Simulation summary

r2SCAN+rVV10 gives the AgBO2 (001) surface (space group C2/c, no. 15) (3.8 Å slab) an ionization potential (IP) of 6.52 eV. HSE06 gives the PbSb2O6-type MnSb2O6 (11-20) surface (10.4 Å slab) an ionization potential (IP) of 7.28 eV. HISS predicts that the Cs2LiIrBr6 (11-20) surface (space group P-3m1, no. 164) (7.4 Å slab) has an ionization potential (IP) of 6.68 eV. LDA gives an ultrathin sheet of LiTlCl4 (space group C2/m, no. 12) (1 ML) an ionization potential (IP) of 8.08 eV. optPBE-vdW predicts that the Cd4ZnSeTe4 (100) surface (space group I-4m2, no. 119) (9.0 Å slab) has an ionization potential (IP) of 5.45 eV. HSE06 gives the LiSbO3 (11-20) surface (space group R-3c, no. 167) (10.4 Å slab) an ionization potential (IP) of 8.60 eV. r2SCAN+rVV10 gives the KBrF6 (11-20) surface (space group R-3m, no. 166) (3.8 Å slab) an ionization potential (IP) of 8.51 eV. HSE06 predicts that the (11-20) surface of RbGdO2 (space group R-3m) (7.0 Å film) has an ionization potential (IP) of 3.98 eV. LDA predicts that the Rb3TaSe2Po2 (110) surface (space group Fmm2, no. 42) (8.5 Å slab) has an ionization potential (IP) of 4.85 eV. PBEsol predicts that the (100) surface of NaCa3Bi2H (space group Immm) (4.6 Å film) has an ionization potential (IP) of 3.11 eV. HSE06 predicts that the (11-20) surface of InBiSe2 (space group R3m) (6.3 Å film) has an ionization potential (IP) of 4.80 eV. LDA predicts that the SrSn2Te3 (11-20) surface (space group P-3m1, no. 164) (11.3 Å slab) has an ionization potential (IP) of 4.31 eV.